Computed values

With hybrid DFT (HSE06), we obtain for MoRuHg in I4mm a calculated bandgap energy of 0.0 eV. Calculations on Co4Ag in Immm with EAM (force field) yield an average volume per atom of 13 Å³ per atom.